Calculated properties

face-centered tetragonal In ((100) plane strained biaxially by -1.5%) was studied in r²SCAN, where its electron-phonon coupling constant λ equals 1.106 and its electrons' mean free path at 300 K equals 7.959 nm. Measurements on unstrained In (fct, I4/mmm) find an electron–phonon coupling constant of 0.834 (tunnelling spectroscopy).
Within r²SCAN, TiVW2 (F-43m) is found to have an electron-phonon coupling constant λ of 0.614 and an electrons' mean free path at 300 K of 4.034 nm.
Within GGA-PBEsol, MnP-type NiSi (Pnma) (+4.5% biaxial strain in the (001) plane, other dimensions held) is found to have an electron-phonon coupling constant λ of 0.233 and an electrons' mean free path at 300 K of 12.78 nm.
Ta2ZrGe6 (C222) was studied in r²SCAN, where its electron-phonon coupling constant λ equals 0.264 and its electrons' mean free path at 300 K equals 13.61 nm.
Within GGA-PBEsol, cubic MgNbCu4 (F-43m, No. 216) (fixed MgZrCu4 cell) is found to have an electron-phonon coupling constant λ of 0.462 and an electrons' mean free path at 300 K of 3.111 nm.
orthorhombic TaRuIrRh (Pmmm, No. 47) (fixed TaRuIrCo cell) was studied in GGA-PBEsol, where its electron-phonon coupling constant λ equals 0.310 and its electrons' mean free path at 300 K equals 11.76 nm.
cubic ordered Zr0.5Hf0.5Ru (Fm-3m, No. 225) (fixed ZrNbRu2 cell) was studied in GGA-PBEsol, where its electron-phonon coupling constant λ equals 0.150 and its electrons' mean free path at 300 K equals 35.97 nm.
Within GGA-PBEsol, VH (Cccm) (on the lattice of TaH) is found to have an electron-phonon coupling constant λ of 0.556 and an electrons' mean free path at 300 K of 3.178 nm.